Calculated properties

formula, space group, system, functional, result
SiGeO4, P1, -, MACE-MPA-0 (machine-learned potential), energy relative to the composition-weighted average of SiO2 and GeO2 in their C2/c forms 10.83 meV per atom
HfO3Sn, "R3m, no. 160", -, vdW-DF-C09, average electron effective mass 0.41 m_0
CoGe2, "Fm-3m, no. 225", -, DFT (PBEsol), volume 15 Å³/atom
Ge3LaPt, "I4mm, no. 107", -, WC, computed energy band gap 0.0 eV
AgAuTi6, "Pm-3, no. 200", -, DFT (PBEsol), bulk modulus 142 GPa
As3Ga2In2N, "P3m1, no. 156", -, DFT-LDA, ΔE_f 0.0 eV per atom
AgSnGaF6, P312, -, DFT (PBEsol), average electron effective mass 0.57 m_0
Mg6Se3Te4Zn, "R3m, no. 160", -, DFT (PBEsol), ΔE_f -0.9 eV per atom
C6Mo3NbTa2, "P-3m1, no. 164", -, HSE06 hybrid DFT, DOS near E_F (about ±0.4 eV) 0.362 states/eV per atom
N2SeTh2, "P-3m1, no. 164", -2% [1-100] uniaxial strain, PBEsol+SOC, energy relative to the unstrained structure 3.560 meV per atom; uniaxial stress (tension positive) -2.843 GPa
AsAuBaSr, "F-43m, no. 216", -, HSE06 hybrid DFT, ΔE_f -1.0 eV per atom
BeHg2Se5Zn2, "I-4m2, no. 119", -, N12-SX, computed energy band gap 1.4 eV